DFT results

Formula  Space group  Theory  Volume [Å³ per atom]
Ba2S6SnTi  R-3  PBEsol  23
Ba2La2Cu2S4TeSe  Amm2  HSE06  28